Simulation summary

TiTaAl4 (Amm2), (010) surface, 7.8 Å film by DFT-PBEsol -> work function 4.40 eV
AgInTe2 (R3m), (11-20) surface, 4.6 Å film by DFT-PBEsol -> ionization energy 5.45 eV
HfTa4C5 (C2/m), neutral O interstitial (O_i), 30-atom supercell by DFT-PBEsol -> DOS within ~0.4 eV of E_F 0.271 states/eV per atom
InAl2N3(110) (Cmc21), film 14.7 angstroms in thickness by DFT-PBE -> ionization energy 5.38 eV
FeNiB2(010) (P21/m), film 6.0 angstroms in thickness by DFT-PBE (remark: doubtful) -> work function 5.08 eV
W4S7Se (P3m1), As substituting for S (site 7 of 7), 1 in 21 by rev-vdW-DF2 -> energy of substitution 2.14 eV
TiPdGe(10-10) (P-62m), film 7.6 angstroms in thickness by DFT-PBEsol -> ⟨d_NN⟩ 2.532 Å, distance between the top and bottom atomic planes of the slab 6.138 Å, shortest interatomic distance 2.442 Å
L10 NiCu(101), film 10.0 angstroms in thickness by PET-MAD-S 1.6 (machine-learned potential) -> surface formation energy 1.98 J/m2
BN (P-6m2), Sn dopant on a B site (Sn_B) (site 1 of 2), 1 out of 18 by PET-OMat-S (machine-learned potential) (remark: doubtful: it includes the strain energy of another functional's geometry) -> energy of substitution 6.08 eV
As2Se3 (C2/m), isolated sheet, 2L by PBE+D3(BJ) -> ⟨d_NN⟩ 2.530 Å, geometric thickness (center to center of the outermost atoms) 12.43 Å, average spacing between neighboring layers 6.618 Å
In3GaAlP5 (R3m), Hg substituting for Ga, 1 in 4 by DFT-PBEsol -> energy of substitution 1.54 eV
Al6PAs2Sb3 (Pm), neutral As-on-Al antisite defect (As_Al) (site 4 of 6), relative to the pure elements, supercell of 48 atoms by MACE-MPA-0 (machine-learned potential) -> E_f 1.40 eV
CoPtSi2, thin (010)-oriented layer, slab thickness of about 12 Å, surface indexed in the ordered cell by vdW-DF-cx -> work function 4.87 eV
SiGe2N4 (P21/m) by DFT-PBE -> enthalpy of mixing ΔH_mix from the P63/m end members Ge3N4 and Si3N4 9.066 meV per atom
PtNiAl3 (Cm), -0.5% biaxial strain in the (11-20) plane by DFT-PBE -> DOS within ~0.4 eV of E_F 0.235 states/eV per atom
Cu3Al2, thin (001)-oriented layer, slab thickness ca. 8 Å, Miller indices {210} in the underlying cubic lattice, Zn substitution at the outermost Al positions by DFT-PBE -> work function 4.19 eV
Al2BAs3 (P3m1), neutral Al monovacancy (V_Al) (site 2 of 2), relative to the pure elements, supercell of 24 atoms by DFT-PBEsol (remark: doubtful) -> E_f 2.67 eV
Mg2Bi(010) (Amm2), film 5.3 angstroms in thickness by DFT (r2SCAN) -> work function 3.17 eV
ordered PdSi0.25Ge0.75 (Pm) by DFT-PBEsol -> cell volume per atom 15.5 A^3/atom
ordered Sb2Se0.5S2.5 (P21/m), As dopant on a Se site (As_Se), 1 out of 4 by PBE+D3 -> calculated largest E_g near the Fermi energy 0.856 eV, calculated energy gap between occupied and unoccupied states 0.000 eV
Si3C (Imm2) by DFT (r2SCAN) -> DOS within ~0.4 eV of E_F 0.105 states/eV per atom, Hill shear modulus 95.59 GPa, Young's modulus (Voigt–Reuss–Hill average) 232.3 GPa, enthalpy of mixing ΔH_mix with respect to pure P63/mmc silicon and P63/mmc carbon 114.5 meV per atom, Voigt-Reuss-Hill Poisson ratio ν_VRH 0.215, calculated Vickers hardness (empirical relation) 14.43 GPa
TiNbMo2(010) (Imm2), film 6.7 angstroms in thickness by DFT-PBE -> surface formation energy 2.48 J/m2
Cs2TiCl3Br3 (R3m) by r2SCAN+rVV10 (remark: without LO-TO splitting) -> maximum zone-center phonon frequency (no LO-TO splitting) 319 cm⁻¹
Sc2InAlN4 (Pmm2), Sn dopant on an Al site (Sn_Al), 1 out of 4 by DFT (r2SCAN) -> unit-cell parameter a 3.164 Å, lattice constant b 4.519 Å, unit-cell edge length c 6.312 Å, ⟨d_NN⟩ (dopant site, 6-fold coordination) 2.243 Å, relative change in mean atomic volume 1.999 %
ThTi2O6 (C2/c), neutral H interstitial, 36-atom cell by r2SCAN+D3(BJ) -> net spin magnetization integrated over the cell 1 Bohr magnetons, maximum local spin moment 0.287 Bohr magnetons
ferroelectric orthorhombic HfO2(100), film 10.4 angstroms in thickness by DFT-PBEsol (remark: doubtful: the cells may differ in a second way, such as a distortion that only some of them made, so their differences needn't come from the stated change) -> electron affinity χ 3.00 eV [expt.: HfO2 (phase not stated): electron affinity 2.7 eV]
beta-NaFeO2-type MgSiN2, neutral Si-on-Mg antisite defect (Si_Mg), 32-atom supercell by DFT (r2SCAN) -> mean radial displacement of the defect's first coordination shell (positive outward) 0.091 Å, maximum host-atom displacement 0.776 Å
IrPtSi2(010) (P21/m), film 3.5 angstroms in thickness by DFT-PBEsol -> surface formation energy 1.67 J/m2
InS (P63/mmc), sheet, 2 layers by PBEsol+D3 -> electron affinity χ 4.79 eV
AlSb(110) (F-43m), film 19.8 angstroms in thickness by PW91 -> electron affinity χ 4.12 eV [expt.: electron affinity 3.65 eV (single crystal, (110) face, photoelectric threshold minus gap)]
ordered Ca0.5Sr0.5O2(100) (I422), film 4.9 angstroms in thickness by DFT-PBE (remark: doubtful: it includes the strain energy of another functional's geometry) -> surface formation energy 0.88 J/m2
Ti2CO6 (C222) by MACE-MPA-0 (machine-learned potential) -> cell volume per atom 15.2 A^3/atom